compound & theory & remark & result \\
\hline
the reaction Rh(EtCp)(CO)2* → Rh(cyclo[C(CHCH3)CHCHCHCH])(CO)2* + H* on Rh(111) & rev-vdW-DF2 & it probably has a faster way to split & breaking C-H bond distance at the TS 1.57 Å; absolute value of the transition-state imaginary frequency, frozen slab 885 cm⁻¹; q$_{Bader}$(ads) at the TS -0.12 e; ZPE difference between transition state and initial state -0.19 eV \\
reaction step from Al(CH$_{3}$)$_{3}$* and MoCl$_{5}$* to Al(CH$_{3}$)$_{3}$Cl* and MoCl$_{4}$* on the Mo(110) facet & RPBE//rev-vdW-DF2 & this method puts whole depositions too far uphill; a pose with a barely broken bond is lower & energy change of the surface reaction, each species adsorbed on its own -0.64 eV \\